Calculated properties

## Ga2AsSb (space group P3m1)
HSE results
atomic volume: 25.9 Å^3/atom

## CuMn2Se4 (space group Fd-3m), spins up-up-down-down
r²SCAN results
remark: doubtful
energy relative to the ferromagnetically initialized state: 73.38 meV per Mn atom

## AuAgIn2 (space group P3m1)
GGA-PBEsol results
D_calc: 10.74 g cm⁻³
mean nearest-neighbour distance: 2.841 Å
lattice constant a: 3.231 Å
c: 9.140 Å
avg. NN distance at the Ag site (6 neighbors): 2.856 Å

## TaTcIrAl (space group P-43m)
GGA-PBEsol results
mean density of states in a window of roughly ±0.4 eV centred on E_F: 0.257 states/eV per atom
energy relative to the F-43m ordering: 22.95 meV per atom

## Y3AsS (space group P21/m)
PET-MAD-S 1.6 (machine-learned potential) results
lowest q = 0 optical phonon frequency ν_opt (minus sign if imaginary): 72.74 1/cm

## ZnTiN2 (zinc titanium nitride) (space group P3m1)
rVV10 results
calculated energy gap: 1.06 eV

## ZrSeTe (space group P3m1)
r2SCAN+rVV10 results
atomic volume: 28.3 Å^3/atom

## AuCd4 (space group I4/m)
BEEF-vdW results
mean density of states in a window of roughly ±0.2 eV centred on E_F: 0.391 states/eV per atom